First-principles data

- Al7BN8 in Cm, Zr on Al's site, site 4b at 0.34 0.24 0.17: r²SCAN with HSE06 band edges transition level above valence band (+1/0) 3.77 eV, transition level below conduction band (+1/0) 1.32 eV, transition level above valence band (0/-1) 4.30 eV, transition level below conduction band (0/-1) 0.79 eV
- 4H-silicon carbide, P-F pair (P(C)–F(C)): r²SCAN (remark: F_C–P_C(+4) may not be converged) transition level above valence band (+4/+2) -0.18 eV
- cubic antiperovskite K3OI, O self-interstitial (O(i)): HSE (remark: further charges may be stable) transition level above valence band (0/-1) 2.04 eV, transition level below conduction band (0/-1) 0.33 eV, transition level above valence band (-1/-2) 2.25 eV, transition level below conduction band (-1/-2) 0.13 eV
- SrPTe3 in P21/c, N on P's site: r²SCAN+rVV10 with HSE06 band edges transition level above valence band (-1/-2) 1.44 eV, transition level below conduction band (-1/-2) 0.41 eV
- chalcopyrite copper gallium telluride, Mg at the Ga position (Mg(Ga)): HSE transition level above valence band (0/-1) 0.03 eV, transition level below conduction band (0/-1) 1.37 eV
- aluminum tin oxide (Al4SnO7) in Pmn21, #31, Si at the Al position (Si(Al)), Wyckoff 4b, (x, y, z) = (0.12, 0.17, 0): HSE transition level above valence band (+1/0) 3.88 eV, transition level below conduction band (+1/0) 0.78 eV
- monoclinic zirconium dioxide, vacancy-Mg pair (V(O)–Mg(Zr)): PBE0 transition level above valence band (0/-1) 4.71 eV, transition level above valence band (-1/-2) 5.26 eV
- Zn3TeS2 in Cc, #9, S self-interstitial (S(i)): r²SCAN with HSE06 band edges (remark: further charges may be stable) transition level above valence band (+2/0) 0.28 eV, transition level below conduction band (+2/0) 2.30 eV, transition level above valence band (0/-2) 2.09 eV, transition level below conduction band (0/-2) 0.48 eV
- β-NaFeO2-type magnesium silicon nitride, Si-on-N antisite defect (Si(N)), Wyckoff position 4a (0.11, 0.16, 0.42): r²SCAN with HSE06 band edges (remark: further charges may be stable) transition level above valence band (+3/+2) 0.75 eV, transition level below conduction band (+3/+2) 4.78 eV, transition level above valence band (+2/+1) 1.40 eV, transition level below conduction band (+2/+1) 4.13 eV, transition level above valence band (+1/0) 1.83 eV, transition level below conduction band (+1/0) 3.70 eV
- Li4SeO5 in C2/c, Zn on Li's site, site 8f at 0.2 0.34 0.15: r²SCAN with HSE06 band edges (remark: further charges may be stable) transition level above valence band (+1/-1) 3.35 eV, transition level below conduction band (+1/-1) 1.46 eV
- orthorhombic arsenic(V) oxide, As monovacancy (V(As)), Wyckoff position 4a (0.12, 0.65, 0.9): HSE transition level above valence band (-3/-4) 3.61 eV, transition level below conduction band (-3/-4) 0.16 eV
- aktashite (Cu6Hg3As4S12), Cu monovacancy (V(Cu)), Wyckoff 9b, (x, y, z) = (0.03, 0.6, 0): DD-RSH-CAM (remark: further charges may be stable) transition level above valence band (+1/-1) 0.06 eV, transition level below conduction band (+1/-1) 1.45 eV
- KCuS in Pnma, Mg on Cu's site: HSE transition level above valence band (+1/0) 1.95 eV, transition level below conduction band (+1/0) 0.99 eV
- Y3ONS2 in C2/m, #12, C at the N position (C(N)): r²SCAN with HSE06 band edges transition level above valence band (+3/+2) 0.37 eV, transition level below conduction band (+3/+2) 2.86 eV, transition level above valence band (+2/+1) 0.70 eV, transition level below conduction band (+2/+1) 2.53 eV, transition level above valence band (+1/0) 1.14 eV, transition level below conduction band (+1/0) 2.10 eV
- diamond cubic silicon, Cl-Sn pair (Cl(i)–Sn(Si)): HSE (remark: at or just beyond a band edge in HSE06) transition level above valence band (0/-1) 1.23 eV, transition level below conduction band (0/-1) -0.08 eV
- Ba3Si2B6O16 in P-1, #2, O monovacancy (V(O)), lattice site 2i, frac. coords [0.37, 0.95, 0.2]: HSE (remark: further charges may be stable) transition level above valence band (+2/0) 3.49 eV, transition level below conduction band (+2/0) 3.88 eV